Calculated properties

| compound | symmetry | system | method | remark | result |
|---|---|---|---|---|---|
| non-crystalline InGaZnO4 | - | O atom (bonded to 2 Ga and 2 Zn; 2.69 Å from the defect) at interstitial H (charge -1; as H on metal; nearest metals Ga at 1.6 Å, In at 2.5 Å, In at 2.8 Å, In at 3.1 Å and Ga at 3.2 Å) | r²SCAN | not checked against measurements; a learned potential made the glass; usually not the lowest form at this charge; without the cell's charged background, about 0.2 eV higher per unit of positive charge; with the core hole its sign may differ | O 1s binding energy shift in the initial-state approximation, relative to the O mean in the pristine film -0.39 eV; O 1s BE shift (initial state only, same atom, defective minus pristine) -0.23 eV |
| alpha-quartz O2Si | P3221 | Li_{i}-C_{Si} associate, charge -1, atom: Li with 3 O at 1.74 to 2.32 Å, part of the defect | HSE06 ΔSCF on r²SCAN geometries | such values missed their lab check, which had only other elements | Li 1s core-level shift with respect to the lithium interstitial in the +1 charge state -4.33 eV |